When monoclinic CoSn$_3$(PO$_4$)$_4$ (space group Pm) is calculated with r2SCAN+U, the electron effective mass m* is 0.95 m0. We ran r2SCAN on monoclinic La$_3$UZr$_2$N$_6$ (space group C2/m) and found that its average volume per atom is 15 A^3/atom.